Crystal & Symmetry & Case & Theory & Remark & Result \\
\hline
ordered PbS$_{0.125}$Se$_{0.75}$Te$_{0.125}$ & No. 65 & - & PBEsol & - & atomic volume 28.6 A^3/atom \\
Mg3HgS4 & Cmmm & - & WC & doubtful: the gap is so narrow that the bands may be inverted & CBM effective mass 0.29 m_0 \\
Al$_{3}$AuZr$_{2}$ & No. 166 & - & r2SCAN & - & phonon-induced electrical resistivity parallel to the basal plane at 300 K 50.42 uOhm cm; phonon contribution to the c-axis resistivity at 300 K 40.79 uOhm cm; e-ph coupling constant 0.285; electron MFP at 300 K 5.108 nm \\
Mn4Fe2Si5Ge & Imm2 & - & PBEsol & - & magnetic moment 0.79 Bohr magnetons per atom \\
brownmillerite Sr2In2O5 & Ima2 & - & r²SCAN+D3(BJ)+SOC & - & calculated minimum direct energy gap 1.480 eV \\
Ag2AlBS4 & I-4 & +1.5% biaxial strain in the (001) plane & PBEsol & - & total energy per atom referenced to zero strain 2.077 meV atom⁻¹; ⟨σ$_{∥}$⟩ (tension positive) 1.207 GPa \\
Al$_{5}$Cu$_{2}$Ru$_{3}$ & No. 10 & - & r²SCAN+rVV10 & doubtful & DOS within ~0.2 eV of E$_{F}$ 0.267 states/eV per atom \\
Nb3C2As & P63/mmc & - & r²SCAN+D3(BJ) & - & DOS within ~0.4 eV of E$_{F}$ 0.485 states/eV per atom \\